Calculated properties

With r²SCAN, we obtain for tetragonal ordered Hg0.2Cd0.8Se (I-4, #82) a formation energy per atom of -0.66 eV/atom. Calculations on tetragonal InAu2Pd (P4/mmm, #123) with MS0 yield a formation energy per atom of -0.33 eV/atom. With PET-OMAD-S (machine-learned potential), we obtain for orthorhombic AuMo (Cmme, #67) a formation energy per atom of 0.10 eV/atom. With OFR2, we obtain for BaCa3Se4 (Pm-3m) a formation energy per atom of -2.08 eV/atom.